DFT results

At the r2SCAN meta-GGA level, ZrTi2Pd4As4 (Pm) shows a bulk modulus K of 137 GPa.